Computed values

Compound, Case, Functional, Remark, Quadrupole coupling C_Q of ¹⁷O [MHz]
InGaZnO4 in the amorphous state, "O atom (bonded to 2 In and 2 Zn; 2.54 Å from the defect) at interstitial H (charge +1; as a hydroxyl; nearest metals Zn at 2.5 Å, Zn at 2.5 Å, In at 2.6 Å, Zn at 2.7 Å and Ga at 3.1 Å)", HSE06 on r2SCAN geometries, such values missed their lab check; a learned potential made the glass; includes a lasting rearrangement of the glass, 1.96